Simulation summary

r2SCAN meta-GGA gives MgZr2Rh (space group P4mm) (at 4.5 GPa) (remark: without LO-TO splitting) a top optical phonon of 305 cm-1.
PET-MAD-S 1.6 (machine-learned potential) predicts that orthorhombic WPdPt (space group Cmcm) (+1.2% biaxial strain in the (100) plane) (remark: without LO-TO splitting) has a top optical phonon of 229 cm-1.
HSE06 hybrid DFT gives CdCuOS (space group P4/nmm) (+0.75% biaxial strain in the (100) plane) (remark: without LO-TO splitting) a top optical phonon of 627 cm-1.
WC predicts that tetragonal Ag2ZnSnS4 (space group I-42m) (+1.5% biaxial strain in the (001) plane, other dimensions held) (remark: without LO-TO splitting) has a top optical phonon of 317 cm-1.
DFT (PBEsol) gives orthorhombic In2BAl2Sb5 (space group Imm2) (remark: without LO-TO splitting) a top optical phonon of 539 cm-1.
Stillinger-Weber (force field) gives tetragonal ordered Cd0.75Zn0.25Se (space group I-42m) (remark: without LO-TO splitting) a top optical phonon of 301 cm-1.
r2SCAN meta-GGA predicts that AgNi2VS4 (space group P-42m) (+2.4% uniaxial strain along [110]) (remark: without LO-TO splitting) has a top optical phonon of 443 cm-1.
DFT (PBEsol) gives tetragonal AuCu2VSe4 (space group P-42m) (remark: without LO-TO splitting) a top optical phonon of 330 cm-1.
BEEF-vdW gives trigonal BaPb2N2 (space group P-3m1) (on the lattice of BaCd2N2) (remark: without LO-TO splitting) a top optical phonon of 407 cm-1.
DFT (PBEsol) predicts that In2Ga5N4As3 (space group Cm) (remark: without LO-TO splitting) has a top optical phonon of 601 cm-1.
HSE12 gives tetragonal CaIrPtSi2 (space group I-4m2) (remark: without LO-TO splitting) a top optical phonon of 496 cm-1.
DFT (PBEsol) predicts that hexagonal Ti6PtAs2 (space group P-62m) (remark: without LO-TO splitting) has a top optical phonon of 324 cm-1.